1. indium nitride, Fe<sub>i</sub> defect, charge +2, 4 unpaired electrons: hybrid DFT (HSE06) smallest eigenvalue of the on-site force-constant matrix of Fe 8.2 eV/Å², on-site force constant of Fe along the intermediate principal axis 16.4 eV/Å², on-site IFC of Fe (stiffest axis) 16.4 eV/Å²
2. gaseous MnCp(C2Me2)(CO), name: (2-butyne)(carbonyl)(cyclopentadienyl)manganese: binary-encounter-Bethe (BEB) theory on G0W0 levels//ωB97X-D3(BJ) (remark: not checked against measurements; a ground state's spin is unsure) k<sub>ion</sub> (Maxwellian electrons, k<sub>BT</sub> = 2 eV) 1.5e-15 m³/s, k<sub>ion</sub> (Maxwellian electrons, k<sub>BT</sub> = 3 eV) 8.6e-15 m³/s, k<sub>ion</sub> (Maxwellian electrons, k<sub>BT</sub> = 5 eV) 4.6e-14 m³/s, k<sub>ion</sub> (Maxwellian electrons, k<sub>BT</sub> = 10 eV) 2.1e-13 m³/s
3. Si(100)-(2×1) with the dangling bond of every dimer atom saturated by one Cl, surface Si atom (bonded to 3 Si, and to Si of the adsorbate; 1.9 Å below the adsorbate-free surface's top heavy atom) beside reacted SiH2 (turned into ClH2Si (with Cl from the slab, on Si)), coverage 0.85 per nm²: r2SCAN on r2SCAN+rVV10 geometries (remark: other products may be lower) Bader atomic charge q(Si) in the electronic ground state -0.04 e, Bader charge of Si with the core hole (hole charge included) -1.42 e
4. amorphous oxide with a metal composition of In:Ga:Zn = 3:2:1, Ga atom (bonded to 5 O; to 4 O without the defect; 2.32 Å from the defect) at an O vacancy with one H 6.8 Å away (charge +1; as H on metal; the missing O was bonded to 2 In, 1 Ga and 1 Zn; the metals nearest to the vacant site are Zn at 1.9 Å, In at 1.9 Å, Ga at 2.3 Å, In at 2.5 Å and In at 3.4 Å): DFT (r2SCAN) (remark: not checked against measurements; a learned potential made the glass; includes a lasting rearrangement of the glass; without the cell's charged background, about 0.2 eV higher per unit of positive charge; with the core hole its sign may differ) initial-state Ga 1s core-level binding energy shift relative to the Ga average in the defect-free film 0.28 eV, defect-induced initial-state shift in the Ga 1s binding energy of the same atom 0.42 eV
5. reaction Ta(NH3)Cp(CO)2* → TaCp(CO)2* + NH3* on N-terminated ε-TaN(10-11): harmonic transition-state theory on rev-vdW-DF2 (remark: this method missed its lab check on barriers; a bond is so stretched that an adsorbate may be little more than its pieces; a pose with a barely broken bond is lower; further bonds break past the saddle) log10 of the forward rate constant in s⁻¹ at 200 °C 8.4, log10 of the forward rate constant in s⁻¹ at 300 °C 9.3, log10 of the forward rate constant in s⁻¹ at 400 °C 9.9
6. one B atom on free-standing monolayer h-BN with a four-atom hole (one N and its three neighbours) whose 6 rim atoms each carry one H, where it lands: RPBE-D3(0) on r2SCAN+rVV10 geometries (remark: bonds of the sheet break open) net magnetic moment 1 Bohr magnetons
7. amorphous In-Ga oxide (In:Ga = 1:1), O atom (neighbours Ga at 1.88 Å (which has 4 O), In at 2.04 Å (4 O), In at 2.18 Å (5 O); 2.31 Å from the defect) at an O vacancy holding one H (charge +1; as H on metal; the missing O was bonded to 3 In and 1 Ga; nearest metals In at 2.0 Å, In at 2.1 Å, Ga at 2.4 Å, In at 2.6 Å and In at 3.8 Å): DFT (r2SCAN) (remark: not checked against measurements; a learned potential made the glass; without the cell's charged background, about 0.2 eV higher per unit of positive charge; with the core hole its sign may differ) initial-state O 1s core-level binding energy shift relative to the O average in the defect-free film 0.44 eV, defect-induced initial-state shift in the O 1s binding energy of the same atom 0.57 eV
8. amorphous oxide with a metal composition of In:Ga:Zn = 5:1:3, Zn atom (bonded to 5 O; 3.18 Å from the defect) at interstitial H (charge -1; as H on metal; nearest metals In at 1.8 Å, In at 1.9 Å, Zn at 2.8 Å, Ga at 2.9 Å and Zn at 3.2 Å): DFT (r2SCAN) (remark: not checked against measurements; a learned potential made the glass; usually not the lowest form at this charge; without the cell's charged background, about 0.2 eV higher per unit of positive charge; with the core hole its sign may differ) initial-state Zn 1s core-level binding energy shift relative to the Zn average in the defect-free film -0.04 eV, defect-induced initial-state shift in the Zn 1s binding energy of the same atom 0.17 eV
9. pre-reaction complex of the gas-phase oxidative addition IrCl3 + CH3OH → IrH(CH3O)Cl3, 2S+1 = 3: PBE0-D3(BJ)//ωB97X-D3(BJ) (remark: not checked against measurements; strong spin-orbit coupling is left out) enthalpy relative to the separated reactants at 298 K -118.1 kJ/mol
10. cubic rocksalt (B1) ZnO with lithium and scandium substituting 16.7% and 16.7% of the cations, respectively, stress-free, one quasi-random Zn32Li8Sc8O48 cell: r2SCAN+rVV10 (remark: not checked against measurements) unit-cell parameter a 4.267 Å
11. intermediate in the aqueous cleavage of the Si-N bond of Si(OSi(OH)3)(OH)2-NHSiH3 (a cluster model of nitride with silica on it) by H3PO4 with H3O⁺, 3 further explicit waters, etchant at 1 mol/L, its parts already together, associative path; at this point: adduct: ωB97M-V/SMD//B3LYP-D4 Wiberg index of the scissile Si–N bond to the leaving group 0.41, IAO partial charge of the central Si 1.86 e, IAO charge q(N) of the leaving atom -0.93 e
12. O on N's site beside O on N's site in free-standing monolayer h-BN: rev-vdW-DF2 (remark: such values missed their lab check) (2+/+) CTL above the VBM 0.21 eV, defect level ε(+2/+1) with respect to the vacuum level -5.77 eV, (+/0) CTL above the VBM 1.54 eV, defect level ε(+1/0) with respect to the vacuum level -4.43 eV, (0/-) CTL above the VBM 4.56 eV, defect level ε(0/-1) with respect to the vacuum level -1.42 eV
13. molecular N<sub>2</sub> interstitial defect in amorphous InZnO (In/Zn = 2/1): DD-PBE0 (remark: a learned potential made the glass; not checked against measurements; a lower hop is often missed; one hop doesn't show how mobile it is) standard deviation of the lowest single-hop N<sub>2</sub> migration barrier over void-adjacent sites in charge state 0 0.53 eV
14. 4H-SiC (P63mc), Mg on Si's site next to P on C's site, 4H polytype, charge 0, Cs but nearly C3v symmetry, local vibrational mode: the 3rd highest of 4, mostly of atoms other than the defect's Mg, in a phonon gap: HSE06 at r2SCAN's lattice (remark: its lab check passed, but had no case like this) ν<sub>harm</sub> 711 cm-1
15. wurtzite AlN with Y on 8.33% of the cation sites, (0001) film at -1% biaxial strain, one quasi-random Al44Y4N48 cell, uniform polarization reversal through the layered hexagonal structure: DFT (LDA) spontaneous polarization P<sub>s</sub> (half the switched charge along c) 133.1 μC/cm2
16. hafnia (Pca2<sub>1</sub>, orthorhombic), Zr<sub>Hf</sub>-Ta<sub>Hf</sub> pair, charge -1, spin 1, about C1 symmetry, nucleus: Hf with 7 O at 2.05 to 2.22 Å, 3.46 Å from the atom with the most spin: hybrid DFT (HSE06) (remark: hardly checked against measurements for such a metal; the electron may be partly the host's own; the isotropic part lacks core polarization) isotropic hyperfine coupling constant of ¹⁷⁷Hf 9.26 MHz, axial part (A∥ − A<sub>iso</sub>)/2 of the ¹⁷⁷Hf hyperfine tensor -0.29 MHz
17. the aqueous cleavage of the Si-O bond of Si(CH3)2(OH)-OSi(OH)3 (a cluster model of a low-k organosilicate) by HF2⁻ with NH4⁺, 3 further explicit waters, etchant at 1 mol/L, its parts already together, associative path: ωB97M-V/SMD//B3LYP-D4 (remark: this method missed its lab check) electronic energy of the reactant complex relative to the isolated reactants -65.1 kJ/mol, electronic energy of the Si–F bond-forming first transition state with respect to the separated reactants -8.4 kJ/mol, electronic energy ΔE of the addition intermediate referenced to the free reactants -17.6 kJ/mol, electronic energy of TS2 (Si-O bond cleavage and H transfer) relative to the separated reactants -8.8 kJ/mol, E<sub>el</sub>(product complex) − E<sub>el</sub>(separated reactants) -60.1 kJ/mol
18. MoC (P-6m2), Au migration by the interstitial mechanism: DFT (r2SCAN) QTAIM (Bader) net atomic charge of Au at the saddle point -0.48 e, m_Au at the TS 0 Bohr magnetons, V<sub>rel</sub> (saddle point) 24.8 Å^3, minimum Au-C distance at the transition state 2.07 Å, minimum Au-Mo distance at the transition state 2.37 Å
19. amorphous oxide with a metal composition of In:Ga:Zn = 2:1:2, In atom (bonded to 6 O; 2.37 Å from the defect) at an O vacancy (charge +2; the missing O was bonded to 2 In and 1 Zn; nearest metals In at 1.7 Å, In at 2.4 Å, Zn at 2.8 Å, Ga at 3.1 Å and Zn at 3.5 Å): HSE06 on r2SCAN geometries (remark: such values missed their lab check, which had only other elements; a learned potential made the glass) ¹¹⁵In quadrupole coupling C_Q (eQV_zz/h) -231 MHz
20. gaseous Ru(EtCp)(CO)2, name: dicarbonyl(ethylcyclopentadienyl)ruthenium: binary-encounter-Bethe (BEB) theory on G0W0 levels//ωB97X-D3(BJ) (remark: not checked against measurements) peak electron-impact total ionization cross section (TICS) 29.9 Å², electron energy at the ionization cross section maximum 77 eV
21. single indium adatom at the B-type step edge, with its triangular microfacet, on iridium (111): RPBE (remark: the same calculation in r2SCAN+rVV10 missed its lab check on barriers) upper-terrace diffusion barrier (hopping) 0.042 eV, diffusion barrier for hopping along the lower step edge 0.213 eV, descent saddle-point energy for the hop mechanism, relative to the upper-edge adsorption site 0.126 eV, ΔE<sub>ES</sub> for the hopping mechanism, E<sub>TS</sub>(descent) − E<sub>TS</sub>(terrace) 0.019 eV
22. layered hexagonal (held flat) Zn<sub>0.67</sub>Mg<sub>0.33</sub>O with Se on 2.08% of the anion sites, stress-free, one quasi-random Zn32Mg16O47Se cell: r2SCAN+rVV10 ECN(Se) 4.9, mean bond distance of Se to its bonded neighbours 2.349 Å
23. unpassivated (10-10) face of wurtzite ZnO, ordered monolayer of the amine C10H6F17N (R-NH2 → RNH2*, R = 1H,1H,2H,2H-perfluorodecyl), 1.99 molecules per nm², 1 per cell: optB88-vdW on rev-vdW-DF2 geometries (remark: not checked against measurements) SAM formation energy per molecule vs the unfunctionalized surface and gas-phase precursor (negative if exothermic) -2.72 eV
24. substrate-free ZrO<sub>2</sub> film with a thickness of 8 cation layers, cut parallel to the (011) plane of the polar Pca21 crystal, polar axis c, with 1 × (3 O replaced by 2 N) on each face per 38 Å² cell: r2SCAN+rVV10 (remark: the same calculation in HSE06 missed its lab check; the k-mesh can miss a band edge) ionisation energy I from bulk E<sub>v</sub> at the surface with positive bound charge 6.37 eV